{"compound": "AgMo₃", "space_group": "Cmmm", "method": "DFT-PBEsol", "bulk modulus [GPa]": 223}
{"compound": "C₅Hf₂NbTa₂", "space_group": "I4/mmm", "system": "(001)-oriented surface, t_film = 11.2 Å", "method": "HISS", "density of states within about 0.2 eV of the Fermi level [states/eV per atom]": 0.227}
{"compound": "NaMnCl3", "space_group": "R-3", "system": "neutral Cl vacancy, 30-atom cell", "method": "rSCAN", "net spin moment of the cell [μB]": 29, "largest spin moment on one atom [μB]": 4.489}
{"compound": "Cd6Zn6S9TeSe2", "space_group": "P31m", "method": "DFT-PBEsol", "volume [Å³ per atom]": 23.2}